DFT results

DFT (r2SCAN) run on SrEuCd2Pb2 (P3m1) finished: sizes of spin moments (with spin-orbit coupling, Eu) = 6.90 μB
r2SCAN+rVV10 run on CuPuCl4 (C2/c) finished: sizes of spin moments (with spin-orbit coupling, Pu) = 4.55 μB, net spin moment (with spin-orbit coupling) = 4.86 μB per formula unit
r2SCAN+U run on Ca2CoWO6 (C2/m) finished: sizes of spin moments (with spin-orbit coupling, Co) = 2.60 μB
r2SCAN+U run on SrNiReO6 (C2) finished: sizes of spin moments (with spin-orbit coupling, Ni) = 0.97 μB, net spin moment (with spin-orbit coupling) = 1.00 μB per formula unit
r2SCAN+U run on MnSn2F11 (C2) finished: sizes of spin moments (with spin-orbit coupling, Mn) = 3.28 μB, net spin moment (with spin-orbit coupling) = 4.00 μB per formula unit
r2SCAN+rVV10 run on Rb2Bi2NpS6 (C2/m) finished: sizes of spin moments (with spin-orbit coupling, Np) = 2.79 μB
DFT (r2SCAN) run on Sr2GdTaO6 (P21/c) finished: sizes of spin moments (with spin-orbit coupling, Gd) = 6.81 μB, net spin moment (with spin-orbit coupling) = 6.97 μB per formula unit
DFT (r2SCAN) run on LaCm2N3 (C2/m) finished: sizes of spin moments (with spin-orbit coupling, Cm) = 6.31 μB, net spin moment (with spin-orbit coupling) = 13.64 μB per formula unit
DFT (r2SCAN) run on Ca3RuIn3Sn2 (P-62m) finished: sizes of spin moments (with spin-orbit coupling, Ru) = 0.30 μB
DFT (r2SCAN) run on Gd3Bi2O8 (Cm) finished: sizes of spin moments (with spin-orbit coupling, Gd) = 6.81 μB
DFT (r2SCAN) run on Pu2Ni2Sn (P4/mbm) finished: sizes of spin moments (with spin-orbit coupling, Pu) = 4.36 μB
DFT (r2SCAN) run on Nb2Fe3Ir (P63/mmc) finished: sizes of spin moments (with spin-orbit coupling, Fe) = 2.69 μB
DFT (r2SCAN) run on Na3LaU2S6 (C2/m) finished: sizes of spin moments (with spin-orbit coupling, U) = 2.41 μB, net spin moment (with spin-orbit coupling) = 5.78 μB per formula unit
DFT (r2SCAN) run on CrCo2Os (Cmcm) finished: sizes of spin moments (with spin-orbit coupling, Cr) = 2.40 μB, sizes of spin moments (with spin-orbit coupling, Co) = 1.42 μB, sizes of spin moments (with spin-orbit coupling, Os) = 0.66 μB, net spin moment (with spin-orbit coupling) = 0.79 μB per formula unit
r2SCAN+rVV10 run on LiPuZrSe4 (Imma) finished: sizes of spin moments (with spin-orbit coupling, Pu) = 4.56 μB, net spin moment (with spin-orbit coupling) = 4.84 μB per formula unit
DFT (r2SCAN) run on Ce2Pt2Cd (P4/mbm) finished: sizes of spin moments (with spin-orbit coupling, Ce) = 0.80 μB